Simulation summary

[HSE03] rhombohedral CdHgSSe in R3m, (11-20) facet, slab thickness = 8.5 Å: calculated smallest direct gap = 1.698 eV
[HSE03] Sn3GeSe8 in P-3m1: calculated smallest direct gap = 0.804 eV
[HSE06@PBE] CdZn2S2Se in I-4m2, (100) surface, 4.0 Å film: calculated smallest direct gap = 3.244 eV
[DFT (PBE)] trigonal InGaAs₂ in P3m1, (11-20) facet, slab thickness = 8.4 Å: calculated smallest direct gap = 1.112 eV [expt.: bulk Ga0.5In0.5As (alloy, F-43m): band gap = 0.75 eV]
[r2SCAN+rVV10] LiNbO3-type LiTaO₃, (11-20) facet, slab thickness = 10.4 Å: calculated smallest direct gap = 4.004 eV [expt.: bulk LiTaO3 (R3c): smallest direct gap = 4.9 eV (298 K)]
[HSE06@PBE] monoclinic Ag₂AlGaAs₂I₂ in C2: calculated smallest direct gap = 1.382 eV
[optB86b-vdW] orthorhombic Ge₂N₂O in Cmc2₁: calculated smallest direct gap = 3.011 eV
[HSE06@PBE] rhombohedral InSbSTe₂ in R3m, nanosheet, 1 layer thick: calculated smallest direct gap = 1.400 eV
[HSE06@PBE] LiSi2N3 in Cmc21: calculated smallest direct gap = 7.124 eV
[HSE06@PBE] SnGeSe2 in Pmc21, sheet, 3 layers: calculated smallest direct gap = 1.177 eV
[rVV10] tetragonal NbN in I4₁md, (110) facet, slab thickness = 7.1 Å (remark: doubtful: the gap is so narrow that the bands may be crossed or inverted): calculated smallest direct gap = 0.150 eV
[HSE06@PBE] diamond (C), (111) facet, hydrogen-terminated film, 10.3 Å thick: calculated smallest direct gap = 3.454 eV [expt.: bulk C (diamond, Fd-3m): smallest direct gap = 7.4 eV (single crystal, 300 K, type IIa, optical)]